| Compound | Space group | Theory | Result |
|---|---|---|---|
| Ce2LaI6 | P-1, No. 2 | r2SCAN+rVV10 | magnetic moment on the lanthanum atom -0.37 μ_B |
| Mn2Fe3VP6O24 | R3, No. 146 | r2SCAN+U | magnetic moment on the vanadium atom 0.03 μ_B |